Computed values

Mo2Ru (I4/mmm)
functional: r2SCAN meta-GGA
average volume per atom: 15 Å³ per atom

AgZnPd4Pt4 (C2/m, #12)
functional: PET-MAD-S 1.6 (machine-learned potential)
transverse wave speed c_T in a polycrystalline solid: 1.684 km s⁻¹
elastic-constant Debye temperature T_D: 229.0 K

Ga2HfMg (P4/mmm, #123)
functional: DFT-LDA
computed bandgap energy: 0.0 eV

FeMn2Ge (P4/mmm, #123)
functional: PBEsol+DMFT
computed bandgap energy: 0.0 eV

BiOsBa2O6 (R-3, #148), at 3 GPa
functional: mBEEF
remark: not the ground state
average volume per atom: 15 Å³ per atom

HfSn2S4Se2 (Cm), +1.2% biaxial strain in the (001) plane
functional: rVV10
lowest Γ-point phonon frequency excluding acoustic modes (imaginary reported as negative): 42.28 cm-1

Cs4SiCN4 (C2/m)
functional: GGA-PBEsol
formation enthalpy: -0.3 eV per atom

Al2GaP2N (Imm2, #44)
functional: PET-OMAD-S+D3(BJ) (machine-learned potential)
modulus of rigidity (Hill average): 52.45 GPa
Young's modulus (Voigt–Reuss–Hill average): 135.8 GPa
Voigt-Reuss-Hill Poisson ratio ν_VRH: 0.295
theoretical Vickers hardness (H_v, empirical model): 7.919 GPa
polycrystalline longitudinal sound velocity: 7.300 km s⁻¹
transverse wave speed c_T in a polycrystalline solid: 3.936 km s⁻¹

ZnAsInS4 (Imma)
functional: GGA-PBEsol
elastic-constant Debye temperature T_D: 312.0 K

ordered Pb2MgS1.5Se1.5 (C2/m, #12)
functional: GGA-PBEsol
formation enthalpy: -0.8 eV per atom

Cu2AuNi (R3m, #160)
functional: r2SCAN meta-GGA
total magnetic moment per atom: 0.1 Bohr magnetons per atom

AuPtBa2 (Amm2, #38)
functional: r2SCAN+SOC
electronic DOS in a window of about ±0.2 eV centered on the Fermi energy: 0.569 states/eV per atom
mean magnitude of the group velocity on the Fermi surface: 4.910 10⁵ m/s